DFT results

Formula  Symmetry  Case  Theory  Electronic density of states near the Fermi level (within about 0.4 eV) [states/eV per atom]
trigonal Sc$_{6}$Sn$_{2}$O  P$\bar{3}$m1, No. 164  neutral Sc-on-Sn antisite defect (Sc$_{Sn}$), 27 atoms/cell  HSE06  0.746